Calculated properties

Compound & Space group & Case & Functional & Remark & Calculated E$_{gap}$ [eV] \\
\hline
orthorhombic BaSeI & Immm, #71 & using the BaTeI cell parameters & MVS & - & 2.7 \\
orthorhombic HfNbW2C4 & Cmmm & using the HfNbTi2C4 cell parameters & PBEsol & - & 0.0 \\
La3As2 & C2/m & - & HSE06 & - & 0.0 \\
orthorhombic PbGe$_{5}$Si$_{2}$ & Pmm2, #25 & - & HSE06 & doubtful & 0.4 \\